DFT results

Q: What does AM05 give for a neutral Yb vacancy defect (Vac_Yb) in Ru2YbGe2 (I4/mmm) (simulation box of 25 atoms)?
A: The N(E) within ~0.4 eV of E_F is 0.597 states/eV per atom.

Task: estimate the r2SCAN result for an O substitutional on N (O_N) (next to 5 Ti and 1 Zr) in ordered Zr0.25Ti0.75N (Cmmm) (dopant: O, 25%).
Answer: N(E) within ~0.4 eV of E_F 0.372 states/eV per atom